First-principles data

At the r²SCAN level, LiF (210) (No. 225) (optimized 1×1 slab, 16.1 Å thick, cut between layers with spacing d = 0.89 Å, Li + F termination at both top and bottom) (remark: may be a surface state) shows a depth of the highest filled level below the vacuum level of 8.12 eV.